Computed values

According to AM05, rhombohedral AlPtCaSr (R3m) has an ab-plane ρ × λ of 13.90 10⁻¹⁶ Ω m² and a c-axis resistivity–mean free path product of 19.76 10⁻¹⁶ Ω m².

At the HSE level, In2GaN3 (P-3m1) (+1.5% uniaxial strain along [0001]) shows a computed smallest direct gap of 1.529 eV.